Simulation summary

With DFT (r2SCAN), we obtain for the lead vanadium hydride PbVH<sub>8</sub> [Amm2, no. 38] (remark: not the ground state) a net magnetic moment of 0.28 μB/atom.